Q: What does r²SCAN+rVV10 give for Rb2CoS2 (space group Ibam) (at 300 K)?
A: The median heat-carrier speed in the least thermally conductive direction is 1.3 km/s and the median τ_ph (heat carriers, lowest-κ direction) is 8.2 ps.

Task: estimate the r²SCAN result for CaFS2Sc (space group P4/nmm) (calculated at 600 K).
Answer: median heat-carrier speed in the least thermally conductive direction 2.6 km/s and median τ_ph (heat carriers, lowest-κ direction) 5.6 ps